Within DFT (PBE), the (010) surface of Ti2SiGe (space group P-6m2) (3.5 Å film) (remark: doubtful) is found to have a near-Fermi-level density of states (DOS, window half-width ≈ 0.2 eV) of 0.439 states/eV per atom.